Within r2SCAN meta-GGA, VWC2 [Imm2, No. 44] is found to have a density ρ of 10.86 g/cm3, a ⟨d_NN⟩ of 2.155 Å, an avg. distance from V to its 6 NNs of 2.161 Å and an avg. distance from W to its 6 NNs of 2.157 Å.
Within r2SCAN meta-GGA, Ta4VNi [Amm2, No. 38] is found to have a density ρ of 14.38 g/cm3, a ⟨d_NN⟩ of 2.671 Å, a unit cell dimension a of 3.232 Å, a lattice constant b of 4.562 Å, a c of 13.05 Å and an avg. distance from V to its 8 NNs of 2.735 Å.